Calculated properties

1. Ba<sub>4</sub>Bi<sub>3</sub>O<sub>12</sub>Pb (#12): DFT-r2SCAN ΔE<sub>f</sub> -2.0 eV atom⁻¹
2. AsSe<sub>2</sub> (#5), gap: own, wavelength: 589, thickness: 500: DFT-r2SCAN calculated absorption onset offset E<sub>onset</sub> − E<sub>g</sub> 0.26 eV, calculated Kane parameter E<sub>p</sub> for the transition across the lowest direct bandgap 0.47 eV, RI at 589 nm 3.20, birefringence (λ = 589 nm) 0.719
3. Cr2B3 (Cmcm), (131) surface, no spin: DFT (LDA) work function 5.3 eV
4. Ag<sub>3</sub>SmTe<sub>3</sub> (#148): r²SCAN+rVV10 (remark: 4f moments left out) net magnetization 0.0 μ_B/atom
5. Er2Pd3In (P-3m1): DFT-r2SCAN shear modulus 29 GPa, E 79 GPa
6. Bi<sub>2</sub>Ga<sub>4</sub>GeTe (#121): r²SCAN+rVV10 (remark: without scattering by electrons; metallic, and in good metals electrons carry most of the heat; the lattice part leaves out scattering by electrons, so may be too high) a-axis lattice thermal conductivity at 300 K (r2SCAN, phonon BTE) 8.20 W/m·K, lattice contribution to the thermal conductivity along b at 300 K (Boltzmann transport, r2SCAN meta-GGA) 8.20 W/m·K, c-axis lattice thermal conductivity at 300 K from the Boltzmann transport equation with r2SCAN 6.93 W/m·K, mean κ<sub>lat</sub> at 300 K with no phonon–isotope scattering (r2SCAN phonon BTE) 7.84 W/m·K, r2SCAN-BTE phonon thermal conductivity at 300 K, maximised over all directions 8.20 W/m·K
7. GaMg<sub>2</sub>O<sub>6</sub>Sb (#146): DFT-r2SCAN a-axis lattice thermal conductivity at 300 K (r2SCAN, phonon BTE) 11.86 W/m·K, lattice contribution to the thermal conductivity along b at 300 K (Boltzmann transport, r2SCAN meta-GGA) 11.86 W/m·K, c-axis lattice thermal conductivity at 300 K from the Boltzmann transport equation with r2SCAN 13.62 W/m·K, thermal-conductivity-weighted median phonon mean free path at 300 K from r2SCAN BTE calculations 71.7 nm, mean κ<sub>lat</sub> at 300 K with no phonon–isotope scattering (r2SCAN phonon BTE) 12.56 W/m·K, fractional four-phonon contribution to the inverse lifetime of heat-carrying phonons at 300 K from Boltzmann transport theory at the r2SCAN level 4.0 %
8. monoclinic C<sub>5</sub>Nb<sub>6</sub>, (131) surface plane: DFT-r2SCAN work function 3.7 eV
9. O<sub>12</sub>P<sub>2</sub>SScTa (#9): DFT-HSE06 calculated minimum direct band gap 4.93 eV, calculated band gap with SOC 4.88 eV
10. As<sub>4</sub>GeHg<sub>2</sub>Si (#82), temperature: 300: Boltzmann equation in PET-MAD, on a structure that the potential relaxed and DFT didn't wave-like tunneling fraction of κ<sub>L</sub> at 300 K from the Boltzmann transport equation with a machine learning potential 2.18 %, τ<sub>4ph</sub>⁻¹/τ<sub>tot</sub>⁻¹ for heat-carrying phonons at T = 300 K (machine-learned potential, Boltzmann equation) 15.5 %, phonon MFP at 50% of cumulative κ<sub>L</sub> at 300 K from the Boltzmann transport equation with an MLIP 120.9 nm, aa component of the lattice thermal conductivity tensor at 300 K (phonon Boltzmann equation, ML interatomic potential) 2.88 W/m·K, κ<sub>ph</sub>,b (300 K, MLIP + BTE) 2.88 W/m·K, c-axis lattice thermal conductivity at 300 K from the Boltzmann transport equation with a machine-learned potential 2.84 W/m·K
11. AgSc<sub>2</sub>Si<sub>2</sub> (#127): r²SCAN+rVV10 bulk modulus K 107 GPa
12. Cd<sub>3</sub>InNa<sub>4</sub> (#115): phonons alone in r²SCAN, at 300 K electronic mean free path ℓ at T = 300 K from r²SCAN, with any spin–orbit coupling correction included 8.8 nm, intrinsic (phonon-limited) resistivity ρ at 300 K 20.41 μΩ cm